Computed values

crystal  space group  system  functional  remark  work function [eV]
CuAu(110) surface  Pm-3m, No. 221  10.8 Å thick film  DFT (PBEsol)  -  5.0
Pt2Cu  Cmcm  (001) surface, 9.7 Å film  rev-vdW-DF2  -  5.6
CoRuSc4(100) surface  I422, No. 97  6.3 Å thick film  r2SCAN+rVV10  -  2.9
NiIr4(10-11) surface  R-3m, No. 166  9.3 Å thick film  r2SCAN meta-GGA  -  5.2
PdFeZr2(110) surface  P4/mmm, No. 123  9.0 Å thick film  DFT (PBEsol)  -  3.9
PtAl4Si  R-3m  (10-10) surface, 3.7 Å film  optB88-vdW  -  4.8
Pt5Mo  -  (010) surface slab, thickness ≈ 12 Å, Au substituted for the outermost Pt  v2-sregTM  -  5.2
CuNiTa(11-20) surface  P-6m2, No. 187  10.3 Å thick film  HSE06 hybrid DFT  doubtful  4.7
CoIrMo2(110) surface  P4/mmm, No. 123  7.6 Å thick film  DFT-LDA  -  4.9
Fe3RuTa2(10-10) surface  P6_3/mmc, No. 194  12.4 Å thick film  DFT-LDA  doubtful  4.2
MoTa5(010) surface  Cmmm, No. 65  6.9 Å thick film  r2SCAN+rVV10+SOC  -  5.0
Sn4AgCo2(10-11) surface  R-3m, No. 166  3.6 Å thick film  DFT (PBEsol)  -  4.3
UPTe(100) surface  I4/mmm, No. 139  4.0 Å thick film  rVV10  -  4.5
Ag6ZnGa5  C2/m  (010) surface, 13.1 Å film  DFT-LDA  -  4.6
Mo2W3Nb(010) surface  Imma, No. 74  9.5 Å thick film  DFT (PBEsol)  -  4.3
Ti4N3  R-3m  (11-20) surface, 5.9 Å film  optPBE-vdW  -  3.4